Computed values

4H-SiC:Mn (P63mc, [Mn] = 3.0×10²¹ cm⁻³, 6.25% of C sites) (periodic array of neutral dopants, hexagonal site beside 4 Si, at the undoped r2SCAN lattice, site symmetry m, no SOC) was studied in TASK on r²SCAN geometries (remark: not checked against measurements; another form is close in energy, and other methods may prefer it), where its mean energy of the majority-spin Mn d level in the conduction band above the valence band edge equals 3.96 eV, its bottom of the Mn d level in the majority-spin channel of the conduction band, relative to the valence band maximum equals 2.72 eV, its upper band edge of the majority-channel Mn d states in the conduction band relative to the VBM equals 5.91 eV, its majority-spin CB Mn d level occupation equals 0.0 % and its localization on Mn of the majority-spin Mn d level in the CB equals 39 %.